First-principles data

- reactant-complex minimum on the gas-phase potential energy surface for the oxidative addition RhCl(CO) + HF → RhHClF(CO), 2S+1 = 3: PBE0-D3(BJ)//ωB97X-D3(BJ) (remark: not checked against measurements) enthalpy at 298 K relative to the separated reactants -42.7 kJ/mol
- gaseous Sb(SiMe3), name: (trimethylsilyl)antimony: G0W0@ωB97X-D3(BJ)//ωB97X-D3(BJ) (remark: not checked against measurements) binding energy of occupied level 7 (counted from the highest, with levels of like energy grouped) 14.0 eV, binding energy of occupied level 8 (counted from the highest, with levels of like energy grouped) 14.4 eV, binding energy of occupied level 9 (counted from the highest, with levels of like energy grouped) 14.8 eV, binding energy of occupied level 10 (counted from the highest, with levels of like energy grouped) 15.2 eV, binding energy of occupied level 11 (counted from the highest, with levels of like energy grouped) 16.4 eV, binding energy of occupied level 12 (counted from the highest, with levels of like energy grouped) 17.4 eV
- HfO₂(-111) (monoclinic, hydroxylated, 2.3 terminal OH + 2.3 bridging OH + 2.3 H₂O per nm²), surface Hf atom (bonded to 6 O and H; 2.0 Å below the adsorbate-free surface's top heavy atom) beside the adsorbed product of the step O-H* + SiH3(NiPr2) → O-SiH3* + HNiPr2, coverage = 0.76/nm2: r²SCAN+rVV10 (remark: the product may have lower forms) shortest bond length Hf-O 2.01 Å, longest bond length Hf-O 2.19 Å, bond length Hf-H 2.27 Å
- ordered In₀.₂₅Al₀.₇₅P [P-43m], Ni_In, chemically ordered alloy: DD-RSH-CAM (remark: less sure for a partly filled d or f shell; this method missed its lab check) transition level above valence band (0/-1) 0.30 eV, transition level below conduction band (0/-1) 2.25 eV
- intermediate in the aqueous cleavage of the Si-Si bond of Si(SiH3)F2-SiH3 (a cluster model of silicon) by water, 4 further explicit waters, in pure water, associative path; at this point: adduct: B3LYP-D4/C-PCM Si-Si distance (bond to the leaving group) 2.355 Å, Si-O distance (new bond) 1.711 Å, angle between the new bond and the bond to the leaving group 118 degrees
- polar orthorhombic (Pca21) HfO2 with Y on 6.25% of the cation sites and P on 6.25% of the cation sites, stress-free, one quasi-random Hf28Y2P2O64 cell: DFT (LDA) mean static permittivity (at fixed strain) 26.2, static permittivity along the long axis a (at fixed strain) 19.6, static permittivity along b (at fixed strain) 25.4, static permittivity along the polar axis c (at fixed strain) 33.6
- cubic indium monophosphide [F-43m], Pd_In, μ_tot(q = +1) = 2 μB, μ_tot(q = 0) = 3 μB: DFT-r2SCAN (remark: the same atoms are lower as another defect; the spin is unsure; such energies were too low in their lab check) vertical emission energy if radiative (electron capture at charge +1) 0.86 eV, vertical photoionization energy (electron release from charge 0) 1.01 eV, vertical photoionization energy (hole release from charge +1) 0.17 eV
- zinc-blende gallium monoarsenide, Hᵢ–As_Ga center, charge 0, spin 1/2, about C3v symmetry, nucleus: As with 3 Ga at 2.43 Å, 4.06 Å from the atom with the most spin: PBEsol on HSE06 geometries (remark: this charge is never the stable one; rough, as it's sensitive to the k-mesh) quadrupole coupling eQVzz/h of ⁷⁵As -20.4 MHz
- Sc-doped antipolar orthorhombic Pbca HfO₂ with 6.25% Sc on the cation sites and 1.56% charge-compensating O vacancies on the O sites, epitaxially strained to the (111) plane of the polar phase at +1% biaxial strain, in its own lowest-energy orientation, single Hf₃₀Sc₂O₆₃ SQS: DFT (LDA) (remark: not checked against measurements) calculated band gap (counting any defect levels) 3.5 eV
- Si (elemental silicon) [Fd-3m], interstitial Li atom at a coherent twin interface on the (111) plane, net charge +1 e: PBEsol on rescaled r²SCAN geometries (VASP) (remark: not checked against measurements) segregation energy (on the lowest site in the fault, negative if bound) -0.140 eV
- α-aluminum(III) oxide, Oᵢ–Ga_Al center, charge +1, spin 1/2, about C1 symmetry, nucleus: O with 3 Al at 1.87 to 2.01 Å and 1 Ga at 2.06 Å, 3.39 Å from the atom with the most spin: DFT-HSE06 principal ¹⁷O hyperfine value (smallest in size) -4.33 MHz, principal ¹⁷O hyperfine value (middle in size) -4.36 MHz, principal ¹⁷O hyperfine value (largest in size) -20.4 MHz, core-polarization part of the isotropic ¹⁷O hyperfine coupling 4.19 MHz
- α-cristobalite SiO₂(101) at a coverage of 4.9 NH₂ nm⁻², band of the symmetric N-H stretch of weakly hydrogen-bonded NH2 bonded to Si (2 modes per cell) at the reacting site after the step N-H* + HfCl4 → N-HfCl3* + HCl, cell covering 1.6 square nanometres: r²SCAN+rVV10 (remark: one of several forms of this termination; the product may have lower forms) mean length of the stretching bonds 1.015 Å, Cartesian force constant between the bond's two atoms (along the bond) 41.0 eV/Å², hydrogen-bond length from H to N 2.53 Å
- the (32-51) twin boundary in hcp Zr: DFT-r2SCAN (remark: not checked against measurements) work of cleaving the perfect crystal on the boundary's planes 3.57 J/m²
- HfF₄(100) carrying one additional HfF₄ formula unit, reaction Hf(Me2amd)* + F* + H(Me2amd)(g) → Hf(Me2amd)2* + HF(g) (Me2amd = N,N'-dimethylacetamidinate) at the added Hf atom (originally bonded to 6 F), simulation cell with a 1.52 nm² cross-section parallel to the surface: r²SCAN+rVV10 (remark: not checked against measurements) reaction energy of the ligand's uptake 0.00 eV
- 4H-SiC [P63mc], Mg on Si's site next to interstitial F, 4H polytype, charge 0, Cs symmetry: DFT-r2SCAN bond length F-C (at the defect) 1.453 Å, bond length Mg-F (at the defect) 1.778 Å, net spin moment 1 μB
- HCOO/Ru(0001) (methylcyclopentadienyl precoverage 1.9 nm⁻²), 1.59 nm² of surface per periodic cell: r²SCAN+rVV10//rev-vdW-DF2 (remark: the same calculation in rev-vdW-DF2 missed its lab check on clean surfaces) formation energy (against H2O(g), CH4(g) and H2(g)) 0.47 eV